Crystal & Symmetry & System & Functional & Remark & Result \\
\hline
reaction Al(C2H5)(EtCp)* → Al(C2H5)* + (EtCp)* on Al/Ni-terminated NiAl(110) & - & - & rev-vdW-DF2 & - & Al-C distance in the transition state (breaking bond) 3.29 Å; magnitude of the transition state's imaginary frequency (rigid slab) 57 cm-1; net Bader charge on the adsorbate in the transition state 0.36 e; zero-point correction to the forward barrier -0.02 eV \\
polar orthorhombic (Pca21) Hf0.5Zr0.5O2 with Ce on 6.25% of the cation sites & - & (111) film at +1% biaxial strain, one quasi-random Hf15Zr15Ce2O64 cell, lowest unconstrained path found for polarization reversal in 32 formula units & r²SCAN & not checked against measurements; its saddle is one of uniform reversal & switching barrier 44.2 meV per formula unit \\
the reaction Ta(N(CH3)2)* → Ta(CH3NCH2)* + H* on Si-terminated TaSi2(10-12) & - & - & RPBE//rev-vdW-DF2 & the barrier may be too low, as DFT didn't follow the whole path & activation barrier from the adsorbed reactant 1.19 eV \\
bare Ru(0001) & - & reaction MoCl5 → MoCl4* + Cl* at a full inhibitor layer of bis(dimethylamino)dimethylsilane (bound by SiMe2(NMe2)2 → SiC6H17N2* + ½ H2; 1.9 per nm²), 1.57 nm² cell & optB88-vdW//r2SCAN+rVV10 & not checked against measurements; an unconfirmed saddle; the inhibitors move aside, over an unknown barrier & transition-state energy (relative to the separated reactants) -3.87 eV; shift of the transition-state energy by the inhibitor (inhibited less uninhibited surface, each at its best site) 1.09 eV \\
the reaction CH3CH* → CH3* + CH* on Mo/N-terminated β-Mo2N(001) & - & - & harmonic transition-state theory on rev-vdW-DF2 & this method missed its lab check on barriers & log10 of the forward rate constant in s⁻¹ (200 °C) 6.6; log10 of the forward rate constant in s⁻¹ (300 °C) 7.7; log10 of the forward rate constant in s⁻¹ (400 °C) 8.6; log10 of the backward rate constant in s⁻¹ (300 °C, per site at unit coverages) 2.0 \\
a free-standing (110) film of 8 cation layers cut from monoclinic (P21/c) Hf0.5Zr0.5O2 & - & Hf and Zr in alternate planes, with 1 × (O replaced by 2 F) on each face per 38 Å² cell & one-shot HSE06 on r2SCAN+rVV10 orbitals and geometries & this method missed its lab check; the k-mesh can miss a band edge & ionisation energy (from the bulk band edge, face with the higher vacuum level) 9.15 eV; ionisation energy (from the bulk band edge, face with the lower vacuum level) 9.10 eV \\
gas-phase reaction Al(iPr)3 + H2O → Al(iPr)2(OH) + C3H8 & - & - & ωB97M-V//PBE0-D3(BJ) & not checked against measurements & reaction enthalpy at 298 K -160.4 kJ/mol; Gibbs energy of reaction at 298 K and 1 bar -164 kJ/mol; Gibbs energy of reaction at 500 K and 1 bar -168 kJ/mol; Gibbs energy of reaction at 700 K and 1 bar -172 kJ/mol \\
transition state 1 of the aqueous reaction in which water, aided by H₃PO₄, splits the Si–N bond of the Si nitride model cluster Si(OH)₃-NHSi(OH)₃ & - & 3 further explicit waters, etchant at 1 mol/L, associative path; at this point: Si-O forms & B3LYP-D4/C-PCM & - & Si-N distance (bond to the leaving group) 1.887 Å; magnitude of the imaginary frequency 136 cm-1; Si-O distance (forming bond) 2.332 Å; angle between the forming bond and the bond to the leaving group 178 degrees \\
AlN & P63mc & recoiling N atom, wurtzite structure, bonded to 4 Al, 192-atom cell at 0 K, kicked along [0.45 -1 0.55 0.56], 32° from pointing at a bonded neighbour, on a line that passes 1.0 Å from the Al atom 1.6 Å ahead & r2SCAN molecular dynamics & not checked against measurements & energy stored in the relaxed damage (after a recoil of 22.6 eV) 9.50 eV; energy stored in the relaxed damage (after a recoil of 24.8 eV) 9.51 eV \\
interstitial O$_2$ in amorphous In-Ga-O (In:Ga = 1:2) & - & void-adjacent site where it sits as triplet O$_2$ in charge state 0, neither O bonded to a metal, E$_F$ at the CBM, relative to O$_2$ gas & HISS & a learned potential made the glass; not checked against measurements, and a related check on crystals missed; without dispersion; one site in one model & formation energy (charge 0) 1.43 eV; formation energy (charge -1) -0.06 eV; formation energy (charge -2) -1.27 eV \\
gaseous RhCp(C2Me2)⁻ & - & doublet, anion of: (2-butyne)(cyclopentadienyl)rhodium & ωB97X-D3(BJ) & - & Hirshfeld charge on the Rh atom 0.16 e; Hirshfeld charge on the cyclopentadienyl ligand -0.62 e; Hirshfeld charge on the 2-butyne ligand -0.54 e; Hirshfeld spin population on the Rh atom 0.75; Hirshfeld spin population on the cyclopentadienyl ligand 0.14; Hirshfeld spin population on the 2-butyne ligand 0.1 \\
the gas-phase dissociative ionization e⁻ + Cu(thd) → Cu⁺ + thd + 2 e⁻ & - & thd: 2,2,6,6-tetramethyl-3,5-heptanedionato & r2SCAN-D4//ωB97X-D3(BJ) & not checked against measurements & thermochemical threshold energy at 0 K 11.78 eV \\
bare Mo(110) slab & - & reaction MoCl5 → MoCl4* + Cl* at a full inhibitor layer of isopropanol (bound by iPrOH → C3H7O* + ½ H2; 3.9 per nm²), 1.54 nm² supercell & r2SCAN+rVV10 & other bonds change too; the inhibitors move aside, over an unknown barrier & Bader charge of the reacting Cl atom at the transition state -0.64 e \\
gaseous Pt(OH)2 & - & name: dihydroxoplatinum & r2SCAN-D4//ωB97X-D3(BJ) & not checked against measurements; an electronic state is unsure & anion vertical detachment energy 2.52 eV \\
amorphous HfO$_2$ with 6.7 OH/nm² & - & reaction O-H* + HfCp2Cl2 → O-Hf(C5H5)Cl2* + CpH (HfCp2Cl2 = dichlorobis(cyclopentadienyl)hafnium) at a full inhibitor layer of (dimethylamino)trimethylsilane (bound by SiMe3(NMe2) + H* → SiC3H9* + C2H7N; 2.5 per nm²), less one molecule per cell,, 1.19 nm² supercell & optB88-vdW//r2SCAN+rVV10 & not checked against measurements; one patch of a glass that a learned potential made; other bonds change too & reaction energy (from the separated reactants to the adsorbed products) -0.39 eV; reaction energy (from the separated reactants to the separated products) -0.66 eV \\
C-substituted InAs (F-43m, 3.12% C occupancy on the As site, 5.6×10²⁰ cm⁻³) & - & periodic doping, neutral charge state, lattice vectors held at pristine r2SCAN+rVV10 values, SOC off & HSE06 on r2SCAN geometries & not checked against measurements & Fermi level below the valence band edge (undoped host with as many holes in jellium) 0.193 eV \\
Σ7 (321)[-111] symmetric tilt grain boundary in L12 Al3Sc & - & - & RPBE & not checked against measurements & grain boundary energy 0.938 J/m² \\
gaseous NCO & - & name: the neutral radical of the isocyanato ligand & PBE0-D3(BJ)//ωB97X-D3(BJ) & this method's mean absolute error is over its lab check's limit & adiabatic electron affinity 3.41 eV \\
bare, unpassivated (110) RuAl & - & surface Ru atom (bonded to H, 6 Al and 4 Ru; level with the adsorbate-free surface's top heavy atom; one of 2 alike) beside reacted SiH3 (split into SiH (on Ru) and 2 × H (on Ru)), surface concentration Γ = 1.00 nm⁻² & PBEsol ΔSCF on r2SCAN+rVV10 geometries & its lab check passed, but had no case like this; its calibration, in a metal, may not carry over; other products may be lower & core-level Ru 3d5/2 binding energy (from the Fermi level, calibrated to one measured line) 278.64 eV \\
CH$_3$CC on Cu(111) & - & - & RPBE//rev-vdW-DF2 & the same calculation in rev-vdW-DF2 missed its lab check & formation energy (against CH4(g) and H2(g)) 4.96 eV \\
slab model of the tetragonal ZrO$_2$ (101) surface (P42/nmc, free-standing, 6 cation layers) & - & indexed on a 3.6 × 3.6 × 5.2 Å cell, bare, doped with 1 Ti for Zr per 45 Å² cell, dopants in the outermost cation layer & one-shot HSE06 on r2SCAN+rVV10 orbitals and geometries & the same calculation in r2SCAN+rVV10 missed its lab check & segregation energy from the film's middle (negative if favorable) -0.132 eV per Ti \\
surface reaction RhCl(CO)_ads → RhCl_ads + CO_ads on Rh(111) with an O precoverage of 7.9 × 10¹⁴ atoms/cm² & - & surface cell area 1.01 nm² & rev-vdW-DF2 & this method puts whole depositions too far uphill; the layer rearranges into a higher form than its reference, and a lower one may exist; the search may have missed a lower arrangement of the layer & reaction energy (each species adsorbed separately) 0.26 eV \\
ZnInGaO4 & R3m & Nb on In's site, ordered model, charge +2, no free-carrier scattering, 1e20 defects/cm³, averaged over directions & HSE06 (partly with r2SCAN force constants) + T-matrix and Boltzmann transport & the same calculation in r2SCAN missed its lab check on dopants that give free carriers; the defect's scattering is probably a little low; the change in the bonds probably reaches beyond the atoms calculated; the real, disordered material conducts heat much less well & lattice thermal conductivity at 200 K 32.4 W/(m K); lattice thermal conductivity at 400 K 14.9 W/(m K); lattice thermal conductivity at 600 K 9.78 W/(m K) \\
two-atom system of uncharged O and Hf in free space & - & head-on impact, CM-frame energies, lowest electronic state obtained & scalar-relativistic LDA & not checked against measurements & distance of closest approach (at 300 eV) 0.670 Å; distance of closest approach (at 1000 eV) 0.4725 Å; distance of closest approach (at 3000 eV) 0.3216 Å \\
two-atom system of uncharged Zn and Zr in free space & - & minimum-energy electronic state among those found & scalar-relativistic r2SCAN & - & highest occupied orbital energy (2.2 Å apart) -3.71 eV; highest occupied orbital energy (2.4 Å apart) -3.66 eV; highest occupied orbital energy (2.6 Å apart) -3.61 eV \\
bare Si(100), with buckled dimers (p(2×2)) & - & surface Si atom (bonded to 3 Si, and to C and Al of the adsorbate; 0.4 Å below the adsorbate-free surface's top heavy atom) beside intact adsorbed AlHMe2, coverage 0.85 per nm² & r2SCAN+rVV10 & at best metastable, as a reacted form is lower & shortest bond length Si-Si 2.38 Å; longest bond length Si-Si 2.43 Å; bond length Si-C (to the adsorbate) 2.03 Å; bond length Si-Al (to the adsorbate) 2.68 Å \\
θ-Al$_2$O$_3$ & - & aluminum vacancy (VAl), charge -1, spin 1, on the Al site with 4 O at a mean 1.77 Å, about C2h symmetry, nucleus: Al with 4 O at 1.75 to 1.80 Å, 4.33 Å from the atom with the most spin, mean of 4 alike & DD-PBE0 on HSE06 geometries & - & quadrupole coupling eQVzz/h of ²⁷Al 5.63 MHz; net spin on the atom (in its Voronoi cell) 0.000 electrons \\
oxidation in water of the germanium–hydrogen bond of Ge(GeH$_3$)$_3$-H, a cluster representing germanium, by H$_2$O$_2$ & - & oxidation in a single elementary step, 1 molar etchant, 3 more waters included explicitly & r2SCAN-D4/SMD//B3LYP-D4 & this method missed its lab check; the change with temperature is unreliable; B3LYP-D4 and ωB97M-V disagree, so the saddle may be misplaced; ωB97M-V's barriers for Ge and SiGe are far above those from measured etch rates & log10 of the Eyring rate per bond in s⁻¹ (80 °C, 1 mol/L of etchant) -0.2 \\
4H-SiC & P63mc & Ge on Si's site next to interstitial H, 4H polytype, charge +1, Cs symmetry, atom: the defect's H, with 1 C and 1 Si as neighbours & r²SCAN & - & single-atom (Einstein) wavenumber (stiffest axis, with all other atoms held) 2638 cm-1; single-atom (Einstein) wavenumber (middle axis, with all other atoms held) 951 cm-1; single-atom (Einstein) wavenumber (softest axis, with all other atoms held) 518 cm-1 \\
fluorite AuAl2(110) under a thin melt-quenched SiO2 layer & - & layer of 39 atoms per nm², mean of 2 samples, 153 Å² surface cell & PBEsol + Boltzmann transport & the same calculation in r2SCAN missed its lab check on pure metals; a learned potential made the layer; the bare face reconstructs in this cell & diffuseness 1 - p of electron scattering (share of drift momentum lost, 0 if specular) 0.834; added resistivity times thickness per surface of a thick film (averaged over current directions) 14.65 μΩ cm nm; added resistivity times thickness per surface of a thick film (current along [1-10]) 14.49 μΩ cm nm; added resistivity times thickness per surface of a thick film (current along [001]) 14.80 μΩ cm nm \\
polar orthorhombic (Pca21) HfO2 with Al on 3.12% of the cation sites, Gd on 3.12% of the cation sites and compensating vacancies on 1.56% of the O sites & - & stress-free, one quasi-random Hf30AlGdO63 cell, uniform polarization reversal with oxygen crossing the cation planes, through Pbcm & GGA-PBEsol & not checked against measurements & switching barrier 146.3 meV per formula unit; energy of the reversed state relative to the start, with the dopants left in place -1.0 meV per formula unit; spontaneous polarization (half the charge switched along c) 69.9 μC/cm² \\
AuGa & Pnma & r2SCAN structure, axes b < a < c & GGA-PBEsol & - & ballistic conductance per area (across the (001) plane) 0.448 ×10¹⁵ S/m²; ballistic conductance per area (across the (100) plane) 0.679 ×10¹⁵ S/m²; ballistic conductance per area (across the (010) plane) 0.494 ×10¹⁵ S/m²; ballistic conductance per area (across the (110) plane) 0.582 ×10¹⁵ S/m²; ballistic conductance per area (across the (101) plane) 0.605 ×10¹⁵ S/m²; ballistic conductance per area (across the (011) plane) 0.503 ×10¹⁵ S/m² \\